Simulation summary

## Ta4Mo2Zn3Ga (space group No. 38)
SG4 results
density of states within about 0.4 eV of the Fermi level: 0.449 states/eV per atom

## Ti2ZnSn (space group No. 123), neutral Zn vacancy, 32-atom supercell
PBEsol results
density of states within about 0.4 eV of the Fermi level: 0.861 states/eV per atom

## SnGeSi4 (100) surface (space group No. 119), 4.0 Å layer with hydrogen surface passivation
HSE06 results
distance between the film's outermost nuclei other than H: 2.125 Å
shortest distance between two atoms other than H: 2.333 Å

## Ba3Sr3Sn2O2 (space group R-3m)
r2SCAN results
shear modulus (Hill average): 33.19 GPa
Young's modulus (Hill average): 79.66 GPa
elastic constant C11: 89.06 GPa
elastic constant C12: 21.58 GPa
elastic constant C13: 21.46 GPa
elastic constant C33: 91.12 GPa

## Rb2CaZn2Se4 (space group C2/m), (010) surface, 6.2 Å film
r2SCAN+rVV10 results
electron affinity: 2.70 eV

## Sc4PdIn3 (space group P4/mmm), (110) surface, 11.6 Å film
r2SCAN results
work function: 3.81 eV

## Mg2Mo3O8 (space group No. 186), Te-for-Mg substitution (4-fold site), 1 of 4 replaced
r2SCAN results
remark: doubtful: this method may have relaxed the cell to another structure than the given one
computed widest gap near the Fermi level: 0.593 eV
computed gap between filled and empty levels: 0.000 eV

## Mg3Pt12Ge (space group No. 123), neutral C interstitial, pure-element reservoirs, 32-atom supercell
r2SCAN results
formation energy: 1.42 eV